First-principles data

Calculations on Ta7Zr9Ca16O41N7 (space group P1) (gap: HSE06, wavelength: 365, pitch: 164, height: 292) with an index that was given by hand (remark: with an index that was given by hand) yield an efficiency of a flat lens's zone at 365 nm of 73.5 %, a film's refractive index n at 365 nm of 2.37 and a film's extinction coefficient k at 365 nm of 0.01.
With Meep, on r²SCAN with the gap of HSE06, we obtain for ordered Ga0.25Al0.75N (space group Pm) an efficiency of a flat lens's zone at 365 nm of 66.5 %.
With Meep, on r²SCAN with the gap of HSE06, we obtain for Ta4InBi3O16 (space group P2) an efficiency of a flat lens's zone at 365 nm of 80.2 %.
Calculations on ZrCaN2 (space group R-3m) with Meep, on r²SCAN with the gap of HSE06 yield an efficiency of a flat lens's zone at 365 nm of 13 %.